Within r2SCAN0, K2ReH9 (space group P-62m, hexagonal) is found to have a calculated Eg^dir of 7.52 eV.
Within HSE06+D3, MnSO4 (space group Cmcm) (remark: D3 may have made this false) is found to have a calculated Eg^dir of 6.10 eV.